Relaxed structures from a DFT study of a Ge dangling bond (backed by two Si and one Ge) near the interface of SiO2 on relaxed Si0.25Ge0.75(001)

They can include metastable forms and reference structures, such as a clean host or a free molecule. Learned potentials proposed many of the starting structures, and made any amorphous part.

A reaction's end (ClGe70H4O72Si66, net moment 1 μB), relaxed in r2SCAN:
213
Lattice="11.2212 0 0 0 11.2212 0 0.0683 0.5976 30.4881" pbc="T T T"
O 10.568 5.568 0.098
O 11.118 0.31 0.357
O 3.562 11.129 0.427
Ge 6.665 1.175 0.495
Ge 1.662 7.425 0.472
O 5.357 9.301 0.465
Si 4.791 4.822 0.709
Si 6.677 6.384 0.718
Si 0.948 1.477 0.825
Si 10.064 10.363 0.82
Si 9.633 4.496 0.885
Si 5.873 8.369 1.715
Si 2.752 0.373 1.81
Ge 5.661 2.937 1.922
Ge 2.897 5.816 1.859
Ge 8.329 0.185 2.025
Ge 0.088 8.639 1.95
Ge 11.037 3.037 2.112
Ge 8.303 5.748 2.316
Ge 4.163 1.603 3.317
Ge 1.448 4.409 3.323
Ge 4.287 7.262 3.277
Ge 7.034 9.82 3.317
Ge 1.57 10.023 3.303
Ge 9.852 7.271 3.412
Ge 9.694 1.594 3.514
Ge 7.003 4.192 3.581
Ge 0.027 0.136 4.735
Si 2.819 3.006 4.743
Si 2.902 8.623 4.734
Ge 5.574 11.308 4.679
Ge 5.558 5.746 4.781
Ge 0.02 5.785 4.767
Si 8.468 8.613 4.814
Si 8.424 2.94 4.984
Ge 1.425 1.599 6.12
Ge 1.46 7.226 6.112
Ge 7.052 7.17 6.131
Si 4.216 9.975 6.145
Ge 6.981 1.488 6.181
Si 4.164 4.363 6.16
Si 9.85 4.383 6.192
Si 9.844 9.981 6.159
Ge 2.833 0.162 7.532
Ge 5.575 2.962 7.542
Ge 2.808 5.774 7.546
Ge 5.622 8.596 7.524
Ge 11.237 8.597 7.547
Ge 0.019 2.987 7.557
Ge 8.448 5.768 7.566
Ge 8.45 11.345 7.567
Ge 4.189 1.584 9
Ge 9.828 1.577 8.974
Ge 7.038 4.335 8.969
Ge 1.425 4.369 8.991
Ge 4.212 7.196 8.955
Ge 9.818 7.201 8.994
Ge 1.44 9.978 8.983
Ge 7.038 9.954 8.985
Si 2.83 3.006 10.384
Si 8.459 2.971 10.364
Ge 11.202 5.747 10.393
Ge 5.599 5.756 10.358
Si 2.844 8.585 10.364
Si 8.417 8.591 10.38
Ge 5.624 11.381 10.388
Ge 11.23 11.379 10.396
Ge 1.442 7.168 11.741
Si 4.222 9.958 11.73
Si 9.79 9.968 11.722
Ge 1.445 1.621 11.773
Ge 7.072 1.603 11.771
Si 9.805 4.332 11.761
Si 4.202 4.377 11.753
Ge 7.013 7.182 11.755
Ge 5.654 3.065 13.14
Ge 8.403 5.72 13.128
Ge 11.166 8.552 13.067
Ge 2.885 11.384 13.108
Ge 11.226 3.015 13.201
Ge 2.821 5.736 13.189
Ge 5.565 8.572 13.17
Ge 8.472 11.373 13.169
Ge 1.363 9.993 14.398
Ge 4.322 1.589 14.528
Ge 9.826 7.087 14.522
Ge 9.82 1.616 14.622
Ge 4.124 7.207 14.64
Ge 7.075 9.908 14.554
Ge 1.44 4.358 14.698
Ge 6.974 4.475 14.68
Si 8.509 8.524 15.9
Si 2.62 8.623 15.892
Ge 0.061 11.375 15.948
Si 2.884 2.87 15.978
Si 8.411 3.033 15.977
Ge 5.771 11.381 15.966
Ge 11.231 5.825 16.11
Ge 5.555 5.948 16.158
Ge 3.734 10.444 16.946
Si 2.012 0.923 17.111
Si 10.28 9.533 17.09
Si 0.785 7.856 17.23
Si 7.225 1.544 17.339
Si 4.282 4.237 17.332
Si 7.09 7.41 17.439
Ge 9.896 4.22 17.47
H 10.918 3.174 17.943
O 8.428 0.897 18.285
O 7.725 6.272 18.407
Si 5.558 2.648 18.532
O 3.23 4.834 18.474
O 6.659 8.64 18.462
Cl 3.912 7.453 18.638
H 4.017 8.761 18.556
O 9.856 9.925 18.639
O 1.817 0.906 18.769
O 0.912 7.732 18.881
O 4.303 1.675 18.955
Si 8.874 5.489 19.231
Si 9.023 11.092 19.39
O 0.885 5.226 19.654
Si 2.899 1.609 19.754
Si 2.357 4.592 19.808
O 9.92 6.585 19.822
O 6.228 3.117 19.932
Si 0.304 6.708 19.973
Si 6.715 9.183 19.99
O 2.242 3.03 20.113
O 7.733 10.432 20.126
O 10.025 0.621 20.445
O 8.163 4.774 20.508
O 5.229 9.65 20.499
Si 6.724 4.215 20.991
O 5.603 5.374 21.042
O 7.201 8.015 21.023
O 3.236 0.889 21.142
O 2.998 5.276 21.103
O 0.685 7.195 21.461
O 4.146 7.515 21.627
Si 4.289 5.928 21.786
Si 4.545 9.047 21.862
Si 10.599 11.473 21.928
O 10.081 9.962 22.153
O 0.988 11.439 22.183
O 3.214 9.831 22.308
O 6.87 3.483 22.409
Si 2.595 11.334 22.392
Si 7.022 8.02 22.639
O 9.944 1.257 23.005
O 5.755 9.005 22.973
Si 0.595 6.936 23.051
O 6.787 6.524 23.203
O 4.228 5.549 23.361
O 11.049 5.55 23.365
O 8.34 8.494 23.385
Si 9.784 9.145 23.502
O 2.045 6.939 23.735
O 3.105 0.706 23.806
O 10.968 8.103 23.763
Si 6.602 3.06 23.939
O 5.22 2.252 24.108
Si 9.371 1.979 24.331
O 9.885 3.489 24.304
O 7.758 2.016 24.364
Si 3.264 6.215 24.486
Si 10.16 5.029 24.608
Si 7.191 5.946 24.673
O 6.62 4.431 24.823
O 8.798 5.88 24.768
O 9.682 10.113 24.757
Si 4.092 1.402 24.888
O 2.755 5.03 25.439
O 4.042 7.335 25.352
O 9.87 1.256 25.695
O 3.181 2.439 25.716
O 6.606 6.993 25.776
O 4.756 11.577 25.949
O 10.974 5.162 25.991
Si 10.249 10.935 25.988
O 0.639 10.779 26.113
Si 3.216 3.867 26.447
Si 5.224 7.58 26.431
O 5.213 9.148 26.856
O 4.674 4.169 27.069
Si 4.513 10.576 27.214
O 9.591 10.322 27.337
O 2.908 10.428 27.39
Si 1.429 11.027 27.512
Si 10.731 5.087 27.577
O 2.212 3.836 27.683
O 1.321 1.378 27.828
O 4.983 6.702 27.772
O 9.227 5.593 27.93
O 10.941 3.564 28.134
Si 5.239 5.158 28.209
O 6.803 4.766 28.328
O 0.58 6.101 28.265
Si 1.167 2.867 28.409
O 5.051 11.159 28.648
Si 10.291 9.759 28.683
O 0.633 10.226 28.675
O 10.329 8.158 28.853
Si 8.073 5.443 29.05
Si 0.171 7.087 29.489
O 4.517 4.961 29.643
H 7.422 2.322 29.74
O 7.534 6.841 29.723
O 9.476 10.39 29.923
O 1.532 2.846 29.973
O 8.67 4.483 30.234
Si 5.092 11.341 30.284
H 2.736 9.047 30.438

A reaction's end (ClGe70H4O72Si66, net moment 1 μB), relaxed in r2SCAN:
213
Lattice="11.2212 0 0 0 11.2212 0 0.0683 0.5976 30.4881" pbc="T T T"
O 10.587 5.562 0.099
O 11.145 0.319 0.348
O 3.582 11.126 0.433
Ge 6.682 1.178 0.489
Ge 1.679 7.427 0.467
O 5.381 9.302 0.45
Si 4.804 4.82 0.702
Si 6.69 6.382 0.711
Si 0.979 1.486 0.812
Si 10.09 10.375 0.819
Si 9.646 4.494 0.885
Si 5.893 8.373 1.704
Si 2.772 0.377 1.812
Ge 5.681 2.94 1.918
Ge 2.915 5.821 1.855
Ge 0.111 8.648 1.948
Ge 8.351 0.194 2.02
Ge 11.06 3.04 2.103
Ge 8.32 5.755 2.311
Ge 4.184 1.609 3.317
Ge 1.466 4.415 3.318
Ge 4.307 7.269 3.271
Ge 7.055 9.826 3.309
Ge 1.592 10.028 3.305
Ge 9.871 7.277 3.406
Ge 9.716 1.601 3.509
Ge 7.022 4.198 3.578
Ge 0.047 0.142 4.733
Ge 5.597 0.092 4.676
Si 2.839 3.015 4.74
Si 2.927 8.628 4.737
Ge 0.04 5.793 4.764
Ge 5.578 5.753 4.777
Si 8.487 8.62 4.809
Si 8.446 2.947 4.981
Ge 1.446 1.606 6.116
Ge 1.48 7.23 6.113
Ge 7.071 7.177 6.127
Si 4.242 9.985 6.146
Ge 7.002 1.495 6.179
Si 4.183 4.372 6.158
Si 9.87 4.391 6.191
Si 9.864 9.988 6.155
Ge 2.854 0.173 7.531
Ge 5.595 2.971 7.54
Ge 0.035 8.605 7.547
Ge 5.649 8.605 7.526
Ge 0.042 2.993 7.555
Ge 2.83 5.779 7.55
Ge 8.468 5.777 7.564
Ge 8.473 11.352 7.567
Ge 4.209 1.595 9
Ge 9.849 1.588 8.973
Ge 7.056 4.347 8.966
Ge 1.446 4.369 8.995
Ge 4.231 7.211 8.952
Ge 9.838 7.209 8.993
Ge 1.459 9.989 8.979
Ge 7.069 9.962 8.992
Si 2.854 3.011 10.4
Si 8.478 2.982 10.361
Ge 5.618 5.774 10.354
Ge 11.221 5.751 10.388
Si 2.862 8.6 10.364
Si 8.452 8.599 10.397
Ge 0.032 11.389 10.401
Ge 5.646 11.39 10.382
Ge 1.456 7.178 11.73
Si 4.24 9.974 11.726
Si 9.827 9.985 11.743
Ge 1.453 1.626 11.793
Ge 7.089 1.614 11.76
Si 9.821 4.345 11.758
Si 4.221 4.405 11.754
Ge 7.031 7.193 11.759
Ge 5.677 3.088 13.121
Ge 8.421 5.731 13.131
Ge 11.214 8.55 13.101
Ge 2.92 11.386 13.139
Ge 11.237 3.034 13.212
Ge 2.831 5.764 13.193
Ge 5.579 8.59 13.169
Ge 8.483 11.384 13.168
Ge 1.419 9.974 14.434
Ge 4.348 1.645 14.515
Ge 9.827 7.102 14.536
Ge 9.829 1.621 14.618
Ge 4.134 7.236 14.64
Ge 7.073 9.939 14.552
Ge 1.444 4.394 14.701
Ge 6.995 4.477 14.674
Si 8.493 8.544 15.899
Ge 0.078 11.365 15.935
Ge 5.768 11.428 15.943
Si 2.889 2.911 15.967
Si 8.42 3.038 15.992
Ge 11.228 5.846 16.13
Ge 5.562 5.94 16.156
Si 2.862 8.467 16.333
Ge 3.77 10.549 17.015
Si 2.009 0.963 17.078
Si 10.259 9.554 17.089
Si 7.211 1.558 17.345
Si 0.745 7.887 17.271
Si 4.277 4.251 17.357
Si 7.077 7.412 17.433
Ge 9.902 4.229 17.485
H 10.93 3.186 17.954
Cl 3.776 7.518 18.099
O 8.414 0.912 18.291
O 7.738 6.282 18.394
Si 5.536 2.658 18.536
O 6.624 8.624 18.459
H 4.038 10.342 18.504
O 3.262 4.743 18.57
O 9.84 9.944 18.636
O 1.785 0.903 18.729
O 0.85 7.763 18.92
O 4.244 1.746 18.973
Si 8.862 5.492 19.243
Si 8.999 11.1 19.394
O 0.891 5.247 19.656
Si 2.836 1.6 19.751
O 6.209 3.128 19.931
Si 2.321 4.535 19.855
O 9.904 6.57 19.865
Si 0.286 6.71 20.001
Si 6.687 9.181 19.979
O 2.102 2.977 20.136
O 7.707 10.429 20.111
O 9.997 0.618 20.459
O 8.13 4.784 20.508
O 5.221 9.665 20.508
Si 6.691 4.227 20.993
O 5.566 5.386 21.039
O 7.183 8.01 21.007
O 3.192 0.849 21.119
O 2.96 5.127 21.203
O 3.992 7.487 21.322
O 0.673 7.176 21.493
Si 4.225 5.948 21.73
Si 4.445 8.969 21.762
Si 10.568 11.456 21.939
O 10.036 9.948 22.158
O 0.955 11.413 22.195
O 3.146 9.776 22.264
O 6.846 3.476 22.4
Si 2.564 11.291 22.375
Si 6.966 7.97 22.616
O 5.578 8.775 22.936
O 9.923 1.241 23.021
O 6.906 6.448 23.149
Si 0.529 6.919 23.076
O 4.249 5.784 23.341
O 11.028 5.507 23.382
O 8.184 8.623 23.405
Si 9.686 9.145 23.504
O 3.103 0.656 23.786
O 1.963 6.983 23.798
O 10.808 8.033 23.75
Si 6.581 3.039 23.925
O 5.194 2.237 24.079
Si 9.34 1.959 24.343
O 9.839 3.472 24.328
O 7.726 1.985 24.355
Si 3.228 6.282 24.497
Si 10.145 5.003 24.637
Si 7.19 5.917 24.66
O 6.602 4.408 24.813
O 8.791 5.861 24.846
O 9.673 10.105 24.768
Si 4.079 1.374 24.864
O 2.793 4.998 25.358
O 3.942 7.373 25.446
O 9.841 1.244 25.711
O 3.179 2.417 25.701
O 6.537 6.985 25.703
O 4.758 11.564 25.931
O 10.991 5.124 26.002
Si 10.24 10.927 25.995
O 0.632 10.784 26.114
Si 3.223 3.859 26.408
Si 5.202 7.584 26.438
O 5.231 9.15 26.871
O 4.669 4.172 27.057
Si 4.518 10.576 27.208
O 9.591 10.308 27.346
O 2.912 10.425 27.38
Si 1.433 11.025 27.506
O 2.201 3.843 27.634
Si 10.744 5.075 27.589
O 1.336 1.376 27.828
O 5.02 6.699 27.784
O 9.24 5.583 27.935
O 10.953 3.56 28.166
Si 5.249 5.147 28.202
O 6.813 4.748 28.326
O 0.59 6.101 28.263
Si 1.189 2.868 28.401
O 5.051 11.171 28.64
Si 10.301 9.755 28.689
O 0.642 10.223 28.673
O 10.337 8.155 28.865
Si 8.081 5.43 29.049
Si 0.184 7.085 29.49
O 4.528 4.95 29.639
H 7.437 2.325 29.734
O 7.543 6.832 29.717
O 9.494 10.393 29.93
O 1.58 2.848 29.961
O 8.678 4.479 30.239
Si 5.107 11.344 30.276
H 2.753 9.047 30.428

A reaction's end (ClGe70H4O72Si66, net moment 1 μB), relaxed in r2SCAN:
213
Lattice="11.2212 0 0 0 11.2212 0 0.0683 0.5976 30.4881" pbc="T T T"
O 10.57 5.588 0.104
O 11.147 0.336 0.347
O 3.582 11.133 0.434
Ge 6.68 1.188 0.493
Ge 1.674 7.438 0.473
O 5.381 9.31 0.452
Si 4.801 4.827 0.705
Si 6.688 6.39 0.714
Si 0.984 1.5 0.814
Si 10.091 10.391 0.817
Si 9.642 4.507 0.888
Si 5.89 8.38 1.706
Si 2.771 0.382 1.814
Ge 5.675 2.946 1.922
Ge 2.909 5.826 1.856
Ge 8.348 0.201 2.02
Ge 0.104 8.658 1.95
Ge 11.058 3.05 2.102
Ge 8.313 5.76 2.317
Ge 4.179 1.613 3.321
Ge 1.462 4.421 3.32
Ge 4.302 7.273 3.269
Ge 7.052 9.832 3.309
Ge 1.587 10.035 3.306
Ge 9.864 7.284 3.409
Ge 9.713 1.609 3.506
Ge 7.014 4.202 3.581
Ge 0.038 0.147 4.73
Ge 5.59 0.093 4.679
Si 2.83 3.017 4.742
Si 2.919 8.629 4.731
Ge 0.032 5.795 4.764
Ge 5.567 5.756 4.776
Si 8.479 8.623 4.811
Si 8.439 2.949 4.979
Ge 1.434 1.607 6.116
Ge 1.474 7.233 6.109
Ge 7.06 7.178 6.127
Si 4.231 9.979 6.144
Ge 6.997 1.497 6.178
Si 4.175 4.375 6.158
Si 9.861 4.39 6.19
Si 9.857 9.992 6.154
Ge 2.839 0.164 7.523
Ge 5.586 2.971 7.535
Ge 2.818 5.781 7.548
Ge 0.027 8.605 7.54
Ge 5.633 8.599 7.529
Ge 0.028 2.991 7.557
Ge 8.454 5.773 7.559
Ge 8.464 11.353 7.567
Ge 4.196 1.584 8.982
Ge 9.838 1.584 8.982
Ge 7.045 4.343 8.966
Ge 1.435 4.368 8.99
Ge 4.216 7.203 8.963
Ge 9.827 7.207 8.978
Ge 1.444 9.986 8.982
Ge 7.055 9.96 8.985
Si 2.839 2.991 10.376
Si 8.461 2.978 10.365
Ge 5.602 5.756 10.362
Ge 11.202 5.75 10.376
Si 2.848 8.601 10.371
Si 8.44 8.591 10.378
Ge 5.631 11.39 10.371
Ge 11.234 11.377 10.409
Si 4.208 4.353 11.744
Ge 1.434 7.171 11.723
Ge 7.026 7.189 11.743
Si 4.238 9.979 11.726
Si 9.799 9.965 11.744
Ge 1.451 1.616 11.785
Ge 7.068 1.604 11.764
Si 9.808 4.344 11.753
Ge 2.807 5.717 13.138
Ge 8.402 5.728 13.124
Ge 11.18 8.534 13.099
Ge 2.924 11.398 13.14
Ge 11.221 3.018 13.189
Ge 5.66 3.055 13.155
Ge 5.588 8.594 13.15
Ge 8.441 11.36 13.169
Ge 1.386 9.997 14.395
Ge 9.789 7.097 14.547
Ge 4.14 7.18 14.531
Ge 4.345 1.613 14.592
Ge 9.793 1.613 14.581
Ge 7.04 9.931 14.603
Ge 1.423 4.382 14.672
Ge 6.986 4.475 14.681
Si 8.478 8.544 15.945
Ge 0.043 11.376 15.885
Si 2.877 2.947 15.977
Si 8.408 3.019 15.96
Ge 11.201 5.816 16.097
Ge 5.544 5.954 16.117
Ge 5.742 11.375 16.083
Si 2.876 8.296 16.253
Ge 3.576 10.461 16.942
Si 1.916 1.039 17.06
Si 10.312 9.542 17.062
Si 0.765 7.817 17.243
H 3.647 7.564 17.334
Si 7.228 1.585 17.378
Ge 9.891 4.198 17.446
Si 4.246 4.33 17.375
Si 7.03 7.415 17.468
H 10.915 3.159 17.925
O 8.444 0.954 18.318
O 7.707 6.253 18.376
Si 5.492 2.654 18.544
O 3.26 5.087 18.488
O 6.518 8.563 18.545
O 9.976 10.01 18.603
O 1.708 1.117 18.7
O 4.291 1.567 18.848
O 0.865 7.635 18.883
Cl 3.126 9.772 19.016
Si 8.832 5.435 19.198
Si 9.094 11.124 19.372
Si 2.902 1.613 19.692
O 0.869 5.165 19.689
Si 2.401 4.676 19.802
O 9.873 6.501 19.846
O 2.457 3.11 20.04
O 6.038 3.083 20.01
Si 0.255 6.639 19.992
Si 6.764 9.179 20.035
O 7.848 10.366 20.058
O 8.091 4.668 20.419
O 10.06 0.646 20.459
O 5.42 9.812 20.683
Si 6.652 4.198 20.989
O 5.594 5.416 21.027
O 3.167 0.929 21.115
O 2.965 5.334 21.149
O 7.248 8.003 21.062
O 4.138 7.594 21.308
O 0.625 7.164 21.469
Si 4.279 6.044 21.713
Si 4.564 9.056 21.839
Si 10.602 11.469 21.945
O 10.027 9.976 22.161
O 0.984 11.386 22.209
O 3.25 9.85 22.316
O 6.849 3.497 22.414
Si 2.597 11.338 22.374
Si 7.024 7.96 22.67
O 9.974 1.272 23.02
O 5.654 8.775 23.037
Si 0.547 6.939 23.063
O 6.948 6.429 23.175
O 4.285 5.828 23.319
O 11.031 5.545 23.406
O 8.255 8.584 23.46
Si 9.732 9.169 23.517
O 1.999 6.99 23.747
O 3.102 0.728 23.786
O 10.888 8.091 23.754
Si 6.605 3.046 23.938
O 5.215 2.257 24.105
O 7.753 1.98 24.337
Si 9.366 1.98 24.337
O 9.837 3.502 24.319
Si 3.252 6.299 24.475
Si 10.159 5.023 24.66
Si 7.215 5.915 24.694
O 6.643 4.402 24.843
O 9.708 10.148 24.766
Si 4.088 1.402 24.878
O 8.815 5.884 24.902
O 2.812 5.006 25.326
O 3.947 7.382 25.449
O 9.87 1.282 25.713
O 3.191 2.436 25.727
O 6.54 6.983 25.722
O 4.757 11.574 25.934
O 11.016 5.113 26.021
Si 10.266 10.964 26
O 0.656 10.816 26.126
Si 3.227 3.889 26.406
Si 5.206 7.596 26.443
O 5.241 9.164 26.869
O 4.67 4.208 27.054
Si 4.527 10.587 27.212
O 9.607 10.341 27.345
O 2.924 10.429 27.398
Si 1.452 11.046 27.522
O 2.2 3.878 27.631
Si 10.754 5.079 27.605
O 1.37 1.397 27.845
O 5.018 6.725 27.799
O 9.247 5.588 27.943
O 10.964 3.567 28.191
Si 5.25 5.171 28.208
O 6.813 4.768 28.327
O 0.593 6.113 28.278
Si 1.209 2.89 28.411
O 5.064 11.184 28.643
Si 10.309 9.777 28.688
O 0.65 10.246 28.683
O 10.343 8.177 28.856
Si 8.084 5.441 29.053
Si 0.178 7.103 29.495
O 4.528 4.96 29.641
H 7.435 2.338 29.739
O 7.548 6.843 29.722
O 9.496 10.409 29.928
O 1.602 2.868 29.972
O 8.676 4.487 30.244
Si 5.109 11.353 30.279
H 2.751 9.057 30.439

A reaction's end (ClGe70H4O72Si66, net moment 1 μB), relaxed in r2SCAN:
213
Lattice="11.2212 0 0 0 11.2212 0 0.0683 0.5976 30.4881" pbc="T T T"
O 10.588 5.564 0.109
O 11.135 0.325 0.361
O 3.571 11.139 0.427
Ge 6.675 1.18 0.5
Ge 1.676 7.432 0.484
O 5.363 9.309 0.478
Si 4.798 4.835 0.721
Si 6.682 6.395 0.734
Si 0.963 1.494 0.831
Si 10.076 10.38 0.819
Si 9.638 4.501 0.891
Si 5.88 8.378 1.728
Si 2.764 0.381 1.813
Ge 5.671 2.943 1.924
Ge 2.906 5.822 1.873
Ge 8.34 0.191 2.031
Ge 0.095 8.65 1.952
Ge 11.041 3.041 2.121
Ge 8.313 5.755 2.324
Ge 4.176 1.605 3.322
Ge 1.456 4.41 3.33
Ge 4.297 7.266 3.289
Ge 7.048 9.824 3.326
Ge 1.581 10.028 3.307
Ge 9.864 7.276 3.417
Ge 9.704 1.595 3.523
Ge 7.014 4.194 3.586
Ge 0.038 0.136 4.743
Si 2.829 3.006 4.748
Si 2.911 8.625 4.742
Ge 5.586 11.309 4.686
Ge 5.569 5.745 4.789
Ge 0.029 5.787 4.772
Si 8.479 8.613 4.821
Si 8.433 2.94 4.99
Ge 1.438 1.597 6.127
Ge 1.471 7.221 6.117
Ge 7.063 7.167 6.138
Ge 6.994 1.485 6.187
Si 4.175 4.359 6.167
Si 9.861 4.38 6.197
Si 4.229 9.974 6.152
Si 9.858 9.977 6.167
Ge 2.845 0.157 7.539
Ge 5.586 2.955 7.547
Ge 5.632 8.592 7.532
Ge 0.03 2.983 7.562
Ge 2.816 5.767 7.553
Ge 8.459 5.762 7.572
Ge 0.028 8.588 7.554
Ge 8.462 11.34 7.573
Ge 4.205 1.573 9.007
Ge 9.844 1.569 8.98
Ge 7.05 4.326 8.973
Ge 1.437 4.357 9.001
Ge 4.219 7.189 8.96
Ge 9.832 7.189 8.999
Ge 7.055 9.945 8.993
Ge 1.454 9.967 8.988
Si 2.842 2.988 10.392
Si 8.472 2.96 10.366
Ge 5.604 5.745 10.356
Ge 11.214 5.736 10.402
Si 2.857 8.578 10.376
Si 8.435 8.577 10.387
Ge 5.638 11.367 10.397
Ge 11.241 11.361 10.399
Ge 7.018 7.17 11.749
Si 4.242 9.942 11.746
Si 9.808 9.949 11.735
Ge 1.466 1.585 11.776
Ge 7.091 1.588 11.774
Si 9.817 4.314 11.766
Si 4.212 4.364 11.754
Ge 1.447 7.165 11.751
Ge 5.662 3.044 13.132
Ge 8.403 5.71 13.117
Ge 11.185 8.549 13.1
Ge 2.908 11.36 13.134
Ge 11.239 2.973 13.186
Ge 2.831 5.729 13.184
Ge 5.59 8.556 13.187
Ge 8.478 11.345 13.176
Ge 4.357 1.569 14.538
Ge 9.803 7.08 14.521
Ge 1.413 9.959 14.453
Ge 9.849 1.564 14.617
Ge 4.142 7.186 14.645
Ge 7.084 9.9 14.59
Ge 1.45 4.324 14.658
Ge 6.989 4.447 14.663
Si 2.912 2.871 15.946
Si 8.421 2.988 15.934
Ge 11.207 5.76 16.036
Si 8.504 8.507 15.954
Si 2.675 8.583 15.959
Ge 0.1 11.349 15.983
Ge 5.748 11.343 16.011
Ge 5.563 5.9 16.142
Si 2.039 0.981 17.132
Si 10.345 9.468 17.103
Ge 3.732 10.408 17.09
Si 0.83 7.7 17.197
Si 7.247 1.53 17.32
Si 4.26 4.248 17.346
Ge 9.882 4.17 17.423
Si 7.039 7.375 17.452
H 10.901 3.13 17.905
O 8.475 0.872 18.244
O 3.182 5.001 18.375
O 7.706 6.25 18.412
Si 5.569 2.619 18.54
O 6.468 8.539 18.484
O 9.988 9.933 18.676
O 1.828 1.278 18.756
O 1.022 7.307 18.783
O 4.423 1.504 18.938
Si 8.847 5.414 19.189
Si 9.055 11.086 19.372
H 0.44 9.873 19.471
Si 3.039 1.652 19.771
Si 2.454 4.655 19.782
O 0.86 4.944 19.765
O 9.933 6.468 19.773
Cl 1.669 9.764 19.881
O 6.192 3.076 19.967
Si 0.311 6.467 19.962
Si 6.657 9.181 19.966
O 7.752 10.372 20.013
O 2.777 3.163 20.227
O 10.023 0.62 20.456
O 8.146 4.713 20.476
O 5.24 9.764 20.532
Si 6.697 4.204 20.986
O 5.598 5.388 20.986
O 2.986 5.57 20.974
O 7.165 8.036 21.016
O 3.226 0.872 21.151
O 0.641 7.069 21.42
O 4.257 7.615 21.58
Si 4.317 6.025 21.726
Si 4.584 9.149 21.901
Si 10.594 11.507 21.958
O 10.139 9.971 22.146
O 0.968 11.558 22.298
O 6.838 3.527 22.43
O 3.251 9.885 22.416
Si 2.582 11.377 22.432
Si 7.028 8.059 22.634
O 9.845 1.258 23.003
Si 0.599 6.876 23.018
O 5.802 9.082 23.002
O 6.774 6.567 23.205
O 4.226 5.571 23.28
O 8.375 8.501 23.342
O 11.067 5.496 23.382
Si 9.826 9.129 23.478
O 2.053 6.92 23.695
O 10.986 8.06 23.713
O 3.095 0.773 23.832
Si 6.567 3.114 23.963
O 5.179 2.328 24.146
Si 9.316 1.979 24.349
O 9.864 3.476 24.347
O 7.707 2.054 24.394
Si 3.283 6.207 24.44
Si 10.155 5.018 24.623
O 8.803 5.893 24.748
Si 7.196 5.989 24.671
O 6.6 4.488 24.839
O 9.737 10.072 24.751
Si 4.083 1.435 24.922
O 4.066 7.323 25.309
O 2.796 5.014 25.396
O 9.81 1.226 25.695
O 3.162 2.43 25.789
O 6.629 7.043 25.778
O 10.966 5.168 26.005
Si 10.249 10.922 25.986
O 4.775 11.599 25.953
O 0.641 10.825 26.121
Si 5.224 7.595 26.412
Si 3.211 3.883 26.461
O 5.186 9.16 26.842
O 4.665 4.174 27.093
Si 4.514 10.597 27.215
O 9.594 10.295 27.331
O 2.909 10.478 27.396
Si 1.426 11.067 27.522
Si 10.726 5.112 27.592
O 2.184 3.89 27.681
O 4.978 6.714 27.75
O 1.31 1.413 27.855
O 9.223 5.624 27.938
O 10.93 3.595 28.168
Si 5.237 5.179 28.213
O 6.801 4.789 28.335
O 0.578 6.131 28.265
Si 1.163 2.906 28.426
Si 10.296 9.769 28.69
O 0.635 10.244 28.674
O 5.065 11.158 28.653
O 10.331 8.174 28.895
Si 8.071 5.464 29.059
Si 0.18 7.099 29.507
H 7.437 2.326 29.747
O 4.519 4.997 29.65
O 7.532 6.86 29.736
O 9.482 10.423 29.918
O 1.546 2.881 29.987
O 8.67 4.5 30.238
Si 5.102 11.346 30.288
H 2.749 9.054 30.448
